DFT results

When the reaction Ru(tmm)(CO)3 → Ru(tmm)(CO)2* + CO (Ru(tmm)(CO)3 = tricarbonyl(trimethylenemethane)ruthenium) at a full inhibitor layer of butanethiol (bound by BuSH + NH2* → C4H9S* + NH3; 3.4 per nm²), less one molecule per cell, on Si(100)-(2×1), with one NH2 and one H on each dimer, and every NH2 on the same side of the row (1.18 nm² cell) is calculated with r2SCAN+rVV10 (remark: an unconfirmed saddle), the dTS(Ru–N), reacting atoms is 2.83 Å and the dTS(Ru–C), reacting atoms is 2.61 Å. When the reaction [C2H2N3]* + Ru(tmm)(CO)3 → [C2H2N3]Ru(tmm)(CO)2* + CO (Ru(tmm)(CO)3 = tricarbonyl(trimethylenemethane)ruthenium) at a full inhibitor layer of 1,2,4-triazole (bound by triazole → C2H2N3* + ½ H2; 5.4 per nm²) on bare Cu(111) surface (1.48 nm² supercell) is calculated with r2SCAN+rVV10 (remark: an unconfirmed saddle), the dTS(Ru–N), reacting atoms is 2.17 Å and the dTS(Ru–C), reacting atoms is 2.60 Å. We ran r2SCAN+rVV10 on the reaction [C4H12NSi]* + Ru(tmm)(CO)3 → [C4H12NSi]Ru(tmm)(CO)2* + CO (Ru(tmm)(CO)3 = tricarbonyl(trimethylenemethane)ruthenium) at a full inhibitor layer of bis(dimethylamino)dimethylsilane (bound by SiMe2(NMe2)2 + H* → SiC4H12N* + C2H7N; 2.0 per nm²) on amorphous MoO3 with 4.1 OH per nm² (a model of molybdenum's native oxide) (1.46 nm² cell) (remark: an unconfirmed saddle; one patch of a glass that a learned potential made) and found that its dTS(Ru–N), reacting atoms is 2.95 Å and its dTS(Ru–C), reacting atoms is 2.73 Å.